Calculated properties

Compound  Symmetry  Functional  Remark  Calculated least direct gap [eV]
Pr2Ta2O7Cl2  C2/m, monoclinic  HSE06 hybrid DFT  4f levels left out  4.78
NaRuF4  Fdd2  HSE06 hybrid DFT  -  2.61
LaInF6  C2, monoclinic  r2SCAN meta-GGA  -  5.36
NaN3  C2/m  HSE06 hybrid DFT  -  5.87